Computed values

TPSS predicts that tetragonal SbSe5Ta (I4mm, #107) has a density of states within about 0.2 eV of the Fermi level of 0.430 states/eV per atom.
LDA predicts that AgO (P42/mmc) (+1.5% biaxial strain in the (001) plane) has a density of states within about 0.2 eV of the Fermi level of 0.427 states/eV per atom, a mean Fermi velocity of 3.722 10⁵ m/s, an energy relative to the unstrained cell of 1.911 meV/atom and a mean in-plane stress, positive in tension of 1.680 GPa.
r2SCAN+rVV10 predicts that trigonal MoN2Nb (P-3m1, #164) (-1% biaxial strain in the (0001) plane) has a density of states within about 0.2 eV of the Fermi level of 0.383 states/eV per atom and a mean Fermi velocity of 6.189 10⁵ m/s.
PBE gives PdNiGeSi (Pmc21) a density of states within about 0.2 eV of the Fermi level of 0.247 states/eV per atom.
r²SCAN gives Al (I-43d) (remark: doubtful) a density of states within about 0.2 eV of the Fermi level of 0.372 states/eV per atom.
PBEsol gives CrZn3As2Cl2 (Cmm2) (+6.75% shear strain between [010] and [001]) a density of states within about 0.2 eV of the Fermi level of 0.248 states/eV per atom, a spin polarisation near the Fermi level of 82.94 %, a largest spin moment on one atom of 3.297 μB, an energy relative to the unstrained cell of 7.283 meV/atom and a shear stress of 1.762 GPa.
PBE predicts that orthorhombic PdPtSi2 (Pmn2_1, #31) (+0.8% uniaxial strain along [100]) has a density of states within about 0.2 eV of the Fermi level of 0.227 states/eV per atom.
LDA gives tetragonal Co2Fe3Mn (P4/mmm, #123) a density of states within about 0.2 eV of the Fermi level of 1.036 states/eV per atom, a spin polarisation near the Fermi level of 7.52 % and a largest spin moment on one atom of 2.690 μB.
PBEsol predicts that Mg2MoN2I (P-6m2) has a density of states within about 0.2 eV of the Fermi level of 0.448 states/eV per atom.
AM05 gives trigonal Cu5Mo2Ti3 (P3m1, #156) a density of states within about 0.2 eV of the Fermi level of 0.987 states/eV per atom.
LDA predicts that tetragonal FeMnO6Sr2 (P4/mmm, #123) (+1.5% biaxial strain in the (001) plane) (remark: doubtful) has a density of states within about 0.2 eV of the Fermi level of 0.342 states/eV per atom and a spin polarisation near the Fermi level of 38.94 %.
PBEsol gives hexagonal diamond tin (P6_3/mmc, #194) a density of states within about 0.2 eV of the Fermi level of 0.065 states/eV per atom.